* NbWMo (space group Fmm2), (010) surface, 6.8 Å film: DFT (PBEsol) surface energy 3.17 J/m2
* PtCuAl₄(101) surface (space group #123), slab thickness = 10.1 Å: DFT (PBE) surface energy 1.21 J/m2
* SnSTe(001) surface (space group #216), slab thickness = 11.3 Å: DFT (PBEsol) (remark: doubtful: it includes the strain energy of another functional's geometry) surface energy 0.31 J/m2
* ordered CdS₀.₅Se₀.₅(010) surface (space group #26), slab thickness = 14.6 Å: PET-OMat-S (machine-learned potential) surface energy 0.26 J/m2
* orthorhombic Ag₂SO₄(010) surface (space group #70), slab thickness = 11.3 Å: DFT (PBEsol) surface energy 0.24 J/m2
* orthorhombic ZnAs(001) surface, slab thickness = 11.5 Å: PBE+D3 (remark: doubtful: it includes the strain energy of another functional's geometry) surface energy 0.69 J/m2
* Mo (space group Im-3m), (110) surface, 4.5 Å film: DFT (PBE) surface energy 2.71 J/m2; vs expt.: Mo (bcc, Im-3m): mean surface energy = 2.2 J/m²
* CoNiSi₂(010) surface (space group #31), slab thickness = 5.2 Å: DFT (r2SCAN) (remark: doubtful: it includes the strain energy of another functional's geometry) surface energy 2.76 J/m2